We ran r²SCAN on an O atom (bonded to 3 Ga; 3.75 Å from the defect) at interstitial H (charge -1; as a hydroxyl; nearest metals In at 2.5 Å, In at 2.5 Å, In at 2.8 Å, Zn at 2.8 Å and In at 3.0 Å) in InGaZnO₄ (amorphous, quench rate = 270 K/ps) (remark: such values missed their lab check; a learned potential made the glass; metals trap two of the electrons, and in HSE06 such forms are almost never as stable as charge +1) and found that its quadrupole coupling C_Q of ¹⁷O is 6.47 MHz and its field-gradient asymmetry η is 0.39.